formula  space group  system  theory  remark  conduction band minimum below the vacuum level [eV]  experiment
monoclinic MgPb2I6  C2/m  two-dimensional structure, 3L  vdW-DF-C09  -  3.66  -
SrCu2Se2  P-3m1  (11-20) surface, 10.3 Å film  DFT-r2SCAN  -  2.54  -
ZnPSeS2  -  neutral Se antisite on the S site in a sheet, 30-atom simulation cell  DFT-r2SCAN  -  3.70  -
HfTeSe4  P2/m  sheet, 3 layers  rVV10  -  4.87  -
TiP2O6F2  P-3m1  sheet, 1 layer  mTASK  -  4.47  -
CdGePAs  Cc  (010) surface, 8.2 Å film  PBEsol+D3(BJ)  -  4.39  -
zinc blende aluminium arsenide(110) slab  -  12.1 Å thick layer  SCAN  -  4.26  AlAs (zincblende, F-43m): electron affinity = 3.5 eV (298 K)
Pb4GeTe5  I4  (110) surface, 14.2 Å film  DFT-HSE06  -  3.20  -
MgPb3S4  R-3m  (11-20) surface, 8.1 Å film  DFT-r2SCAN  -  2.96  -
orthorhombic Ag2TlAsS4(010) slab  I222  10.2 Å thick layer  WC  -  4.06  -
CsBH4  F-43m  (001) surface, 14.4 Å film  r2SCAN+D3(BJ)  -  0.76  -
monoclinic Ga2SeTe2(010) slab  Cc  14.0 Å thick layer  DFT-HSE06  -  4.08  -
MgYAlGe2  P3m1  (11-20) surface, 8.5 Å film  MVS  -  3.56  -
monoclinic NaTaBr6  C2/m  two-dimensional structure, 2L  vdW-DF-cx  -  4.96  -
tetragonal BeCd3S4(100) slab  I-42m  11.2 Å thick layer  DFT-r2SCAN  -  5.24  -
monoclinic zirconium titanate(010) slab  P2/c  5.1 Å thick layer  LAK  -  4.19  -
monoclinic Cu2ZnSnSeTe3(010) slab  Cm  4.2 Å thick layer  GAM  -  4.25  -
monoclinic Ge2Sb4STe7  Pm  two-dimensional structure, number of layers: 1  DFT-r2SCAN  doubtful  4.95  -
Ga4BP4Sb  -  thin (11-20)-oriented layer, ≈8-Å-thick layer with the outermost P substituted by As, indices in the ordered crystal's lattice basis  DFT-PBEsol  -  4.33  -
orthorhombic iridium(IV) fluoride(100) slab  Fdd2  14.0 Å thick layer  HISS  -  6.43  -
tetragonal Cd5S4Se(100) slab  I-4  18.6 Å thick layer  DFT-PBEsol  -  5.12  -
BaCaCdAs2  Cmc21  (100) surface, 8.8 Å film  HISS  -  2.77  -
Li9BiSb2  Immm  (001) surface, 20.8 Å film  DFT-HSE06  -  2.88  -
Mg2Zn2Se3Te  Cm  (010) surface, 8.3 Å film  DFT-PBEsol  -  3.62  -
tetragonal AgCd2AlO4(100) slab  I-42m  5.1 Å thick layer  HSE12s  doubtful: this k-mesh is coarse for a metal  4.98  -
dilead trioxide  -  thin (001)-oriented layer, thickness ≈ 9 Å, Sn substituted for the outermost Pb  DFT-PBEsol  -  4.66  -
hexagonal Ba2AuCuAs2(11-20) slab  P-6m2  6.6 Å thick layer  DFT-r2SCAN  -  3.26  -
orthorhombic Cd4HgSSe4(100) slab  Imm2  6.4 Å thick layer  DFT-r2SCAN  -  4.28  -
monoclinic strontium iron niobate(010) slab  P21/c  5.6 Å thick layer  DFT-r2SCAN  not the ground state  2.58  -
monoclinic Rb2ZnAsH(010) slab  P21/m  8.4 Å thick layer  DFT (LDA)  -  1.64  -
monoclinic InGa2Al3P6(100) slab  C2  17.6 Å thick layer  DFT-r2SCAN  -  4.31  -
orthorhombic Cd2Hg3S3Se2(010) slab  Imm2  4.2 Å thick layer  SOGGA  -  4.09  -